| crystal | symmetry | system | functional | remark | result |
|---|---|---|---|---|---|
| wurtzite AlN | P63mc, No. 186 | V_{N}–O_{N}, charge -1, spin 1/2, about Cs symmetry, nucleus: N with 4 Al at 1.88 to 2.01 Å, 2.01 Å from the atom with the most spin, mean of 2 alike | r²SCAN on HSE06 geometries | - | ¹⁴N NQCC 0.65 MHz; Voronoi atomic spin population ρ 0.039 electrons |
| beta-Si3N4 | P63/m | B on Si's site next to a vacancy of N, charge +1, spin 1/2, on the N site with 3 Si at a mean 1.73 Å, about Cs symmetry, nucleus: N with 3 Si at 1.70 to 1.75 Å, 1.7 Å from the atom with the most spin, mean of 2 alike | r²SCAN on HSE06 geometries | this charge is never the stable one | ¹⁴N NQCC -2.21 MHz; Voronoi atomic spin population ρ 0.036 electrons |
| Si2N2O | Cmc21, No. 36 | V_{O} defect, charge -1, spin 1/2, about C1 symmetry, nucleus: N with 3 Si at 1.72 to 1.79 Å, 1.79 Å from the atom with the most spin | r²SCAN on HSE06 geometries | - | ¹⁴N NQCC -2.16 MHz; Voronoi atomic spin population ρ 0.029 electrons |
| α-GaN | - | Cr_{Ga} defect, charge 0, spin 3/2, about C1 symmetry, nucleus: N with 3 Ga at 1.95 Å and 1 Cr at 1.96 Å, 1.96 Å from the atom with the most spin | r²SCAN on HSE06 geometries | - | ¹⁴N NQCC -0.30 MHz; Voronoi atomic spin population ρ 0.008 electrons |
| c-BN | - | N_{i} defect, charge +1, spin 1, about D2d symmetry, nucleus: N with 4 B at 1.52 to 1.58 Å, 2.25 Å from the atom with the most spin, mean of 8 alike | r²SCAN on HSE06 geometries | the sign means little, as η is near 1 | ¹⁴N NQCC -0.51 MHz |